First-principles data

methylated a-SiO2 (SiOCH model) with 2.8 Si-CH3 and 1.4 OH per nm², bis(acetylacetonato)dicarbonylruthenium adsorbed on a full inhibitor layer of (dimethylamino)trimethylsilane (bound by SiMe3(NMe2) + H* → SiC3H9* + C2H7N; 0.7 per nm²), 1.45 nm² supercell by HSE06-D3(BJ)//r²SCAN+rVV10 (remark: not checked against measurements; one patch of a glass that a learned potential made; the slab may have a lower form) => molecular adsorption energy (negative if bound) -1.09 eV
clean (110) facet of W, MoOCl4 adsorbed on a full inhibitor layer of acetylacetone (enol) (bound by Hacac → C5H7O2* + ½ H2; 2.7 per nm²), less one molecule per cell,, 1.48 nm² supercell by optB88-vdW//r²SCAN+rVV10 (remark: not checked against measurements) => molecular adsorption energy (negative if bound) -5.43 eV
clean (0001) facet of Ru, RuO4 adsorbed on a full inhibitor layer of 2,2,6,6-tetramethyl-3,5-heptanedione (enol) (bound by Hthd → C11H19O2* + ½ H2; 1.9 per nm²), 1.57 nm² supercell by rev-vdW-DF2//r²SCAN+rVV10 (remark: not checked against measurements; the adsorbed precursor is ionized, so this holds only at about one per cell) => molecular adsorption energy (negative if bound) -0.87 eV
clean TiN(100), (benzene)(1,3-cyclohexadiene)ruthenium adsorbed on a full inhibitor layer of aniline (bound by aniline → C6H6N* + ½ H2; 4.5 per nm²), less one molecule per cell,, 1.78 nm² supercell by optB88-vdW//r²SCAN+rVV10 (remark: not checked against measurements; its electronic state is in doubt) => molecular adsorption energy (negative if bound) -0.86 eV
amorphous Si3N4 surface with 4.3 NH2 nm⁻² and 4.3 NH nm⁻², HfCl4 adsorbed on a full inhibitor layer of butyltrihydroxysilane (bound by Si(nBu)(OH)3 + NH2* → SiC4H11O3* + NH3; 3.4 per nm²), less one molecule per cell,, 1.16 nm² supercell by r²SCAN+rVV10 (remark: not checked against measurements; one patch of a glass that a learned potential made; the reference layer relaxed to a lower form; the slab has a lower form) => molecular adsorption energy (negative if bound) -1.75 eV